First-principles data

According to PET-OMat-S (machine-learned potential), KNa2Au3AsP [P1] has a formation energy of -0.46 eV/atom.
At the OFR2 level, V2CrFe [Fm-3m] (on the lattice of V2MoFe) shows a net magnetic moment of 0.00 μB/atom.
At the r²SCAN level, epsilon-FeSi [P213] shows a volume of 10.7 Å³/atom.
At the EAM (force field) level, CuAl [Pm-3m] (remark: without LO-TO splitting) shows a highest zone-center phonon frequency of 240 cm-1.